Simulation summary

gas-phase reaction CH3C(O)OH + Si(OH)3(Si(OH)3) → SiH(OH)3 + Si(OH)3(OC(O)(CH3)), second reactant: a molecular model of an oxygen vacancy, which is an Si-Si bond; surface modeled: silica
functional: transition-state theory with Eckart tunneling on ωB97M-V//ωB97X-D3(BJ)
remark: not checked against measurements
log₁₀ of the rate coefficient in cm³ molecule⁻¹ s⁻¹ at 100 °C in the high-pressure limit: -31.8
log₁₀ of the rate coefficient in cm³ molecule⁻¹ s⁻¹ at 200 °C in the high-pressure limit: -28.5
log₁₀ of the rate coefficient in cm³ molecule⁻¹ s⁻¹ at 300 °C in the high-pressure limit: -26.4
log₁₀ of the rate coefficient in cm³ molecule⁻¹ s⁻¹ at 400 °C in the high-pressure limit: -24.9

gas-phase reaction HfI4 + HOSiH2OSiH2OH → Hf(OSiH2OSiH2OH)I3 + HI, second reactant: a molecular model of a pair of neighbouring silanols; surface modeled: silica
functional: transition-state theory with Eckart tunneling on PBE0-D3(BJ)//ωB97X-D3(BJ)
remark: not checked against measurements; a proton relay through the neighboring OH wasn't searched, and can be far lower; another of the model's groups binds in the highest saddle, which may lie too low; overstated, as the saddle lies below the reactants
log₁₀ of the rate coefficient in cm³ molecule⁻¹ s⁻¹ at 100 °C in the high-pressure limit: -9.8
log₁₀ of the rate coefficient in cm³ molecule⁻¹ s⁻¹ at 200 °C in the high-pressure limit: -10.7
log₁₀ of the rate coefficient in cm³ molecule⁻¹ s⁻¹ at 300 °C in the high-pressure limit: -11.6
log₁₀ of the rate coefficient in cm³ molecule⁻¹ s⁻¹ at 400 °C in the high-pressure limit: -12.2

gas-phase reaction HfCp2Cl2 + SiH3NHSiH3 → Hf(N(SiH3)2)Cp2Cl + HCl, second reactant: a molecular model of an imide bridge; surface modeled: silicon nitride
functional: transition-state theory with Eckart tunneling on r2SCAN-D4//ωB97X-D3(BJ)
remark: not checked against measurements
log₁₀ of the rate coefficient in cm³ molecule⁻¹ s⁻¹ at 100 °C in the high-pressure limit: -25.7
log₁₀ of the rate coefficient in cm³ molecule⁻¹ s⁻¹ at 200 °C in the high-pressure limit: -23.7
log₁₀ of the rate coefficient in cm³ molecule⁻¹ s⁻¹ at 300 °C in the high-pressure limit: -22.5
log₁₀ of the rate coefficient in cm³ molecule⁻¹ s⁻¹ at 400 °C in the high-pressure limit: -21.5

formation of RuH(C6H6)(NH2) from Ru(C6H6) and NH3 by gas-phase oxidative addition
functional: transition-state theory with Eckart tunneling on PBE0-D3(BJ)//ωB97X-D3(BJ) (ωB97X-V for some structures)
remark: the same calculation in ωB97M-V missed its lab check on rates; needs a change of spin, so may be far slower; may be far slower at low pressure
log₁₀ k_∞ at 100 °C (triplet PES, k_∞ in cm³ molec⁻¹ s⁻¹): -13.4
log₁₀ k_∞ at 200 °C (triplet PES, k_∞ in cm³ molec⁻¹ s⁻¹): -13.2
log₁₀ k_∞ at 300 °C (triplet PES, k_∞ in cm³ molec⁻¹ s⁻¹): -13.0
log₁₀ k_∞ at 400 °C (triplet PES, k_∞ in cm³ molec⁻¹ s⁻¹): -12.8

reaction of Ga(CH3)3 with N2H4 to form Ga(NH2NH)(CH3)2 and CH4 in the gas phase
functional: transition-state theory with Eckart tunneling on PBE0-D3(BJ)//ωB97X-D3(BJ)
remark: the same calculation in ωB97M-V missed its lab check on rates
log₁₀ of the rate coefficient in cm³ molecule⁻¹ s⁻¹ at 100 °C in the high-pressure limit: -21.1
log₁₀ of the rate coefficient in cm³ molecule⁻¹ s⁻¹ at 200 °C in the high-pressure limit: -19.6
log₁₀ of the rate coefficient in cm³ molecule⁻¹ s⁻¹ at 300 °C in the high-pressure limit: -18.6
log₁₀ of the rate coefficient in cm³ molecule⁻¹ s⁻¹ at 400 °C in the high-pressure limit: -17.8

gas-phase reaction MoO2Br2 + Si(OH)2(OSiH3)2 → MoO(OSi(OH)(OSiH3)2)(OH)Br2, second reactant: a molecular model of a geminal silanol; surface modeled: silica
functional: transition-state theory with Eckart tunneling on PBE0-D3(BJ)//ωB97X-D3(BJ)
remark: not checked against measurements
log₁₀ of the rate coefficient in cm³ molecule⁻¹ s⁻¹ at 100 °C in the high-pressure limit: -24.4
log₁₀ of the rate coefficient in cm³ molecule⁻¹ s⁻¹ at 200 °C in the high-pressure limit: -23.0
log₁₀ of the rate coefficient in cm³ molecule⁻¹ s⁻¹ at 300 °C in the high-pressure limit: -22.1
log₁₀ of the rate coefficient in cm³ molecule⁻¹ s⁻¹ at 400 °C in the high-pressure limit: -21.3

formation of Ru(C2H5)I(CO)3 from Ru(CO)3 and CH3CH2I by gas-phase oxidative addition
functional: transition-state theory with Eckart tunneling on CCSD(T)//ωB97X-D3(BJ)
remark: the same calculation in ωB97M-V missed its lab check on rates; a lower saddle may exist; part of the path wasn't followed, so the barrier may be higher; overstated, as the saddle lies below the reactants; may be far slower at low pressure; backside and radical paths weren't searched; its basis overbinds saddles with such heavy atoms, so the barrier is probably too low
log₁₀ of the rate coefficient in cm³ molecule⁻¹ s⁻¹ at 100 °C in the high-pressure limit: -9.6
log₁₀ of the rate coefficient in cm³ molecule⁻¹ s⁻¹ at 200 °C in the high-pressure limit: -9.6
log₁₀ of the rate coefficient in cm³ molecule⁻¹ s⁻¹ at 300 °C in the high-pressure limit: -9.5
log₁₀ of the rate coefficient in cm³ molecule⁻¹ s⁻¹ at 400 °C in the high-pressure limit: -9.6

reaction of TaF5 with H2O2 to form Ta(OOH)F4 and HF in the gas phase
functional: transition-state theory with Eckart tunneling on CCSD(T)//ωB97X-D3(BJ)
remark: the same calculation in ωB97M-V missed its lab check on rates; its basis overbinds saddles with such heavy atoms, so the barrier is probably too low
log₁₀ of the rate coefficient in cm³ molecule⁻¹ s⁻¹ at 100 °C in the high-pressure limit: -16.0
log₁₀ of the rate coefficient in cm³ molecule⁻¹ s⁻¹ at 200 °C in the high-pressure limit: -15.5
log₁₀ of the rate coefficient in cm³ molecule⁻¹ s⁻¹ at 300 °C in the high-pressure limit: -15.2
log₁₀ of the rate coefficient in cm³ molecule⁻¹ s⁻¹ at 400 °C in the high-pressure limit: -14.9